Simulation summary

Task: estimate the LDA (charged gate) result for Br/Si2/CH3 under 2% compressive strain with a hole density of 5×10¹² cm⁻².
Answer: Stark-induced change in the band gap 22 meV, V_G -1.05 V and capacitance equivalent thickness 1.47 nm